DFT results

oxygen vacancy near the HfO₂/Ge(001) interface, 3.4 Å into the amorphous HfO2 from interface 1, the upper (001) face of Ge against HfO2, at a site bonded to 3 Hf by HSE (remark: one site in one model; shallow levels aren't counted; includes a wider rearrangement of the stack; the defect moves or rebonds away from this site; a lower structure may be missing) → preferred charge state for a Fermi level at the Ge valence-band edge 2 e, defect charge state with the Fermi level at the Ge conduction band edge 0.00 e